First-principles data

At the r2SCAN level, monolayer CuSbP$_{2}$Se$_{6}$ in the CuInP$_{2}$S$_{6}$ structure (in a form with the mobile ion in the middle plane, moved towards the phosphorus, on the polar form's lattice) (remark: not checked against measurements) shows an energy relative to the polar form of 128.46 meV per 10-atom cell.

According to PBEsol, a CuInP2S6-type monolayer of CuInP2Se6 (at -2% biaxial strain, in a form with the mobile ion in the middle plane, moved towards the other metal, on the polar form's lattice) (remark: not checked against measurements) has an energy relative to the polar form of 9.09 meV per 10-atom cell.

At the r2SCAN+rVV10 level, monolayer AgAlP$_{2}$Se$_{6}$ in the CuInP$_{2}$S$_{6}$ structure (in a form with no polar shift, on the polar form's lattice) (remark: not checked against measurements; it has no polar well) shows an energy relative to the polar form of 0.0 meV per 10-atom cell.

At the LDA level, monolayer CuAlP$_{2}$S$_{6}$ in the CuInP$_{2}$S$_{6}$ structure (in a form with no polar shift, on its own relaxed lattice) (remark: not checked against measurements) shows an energy relative to the polar form of 92.81 meV per 10-atom cell.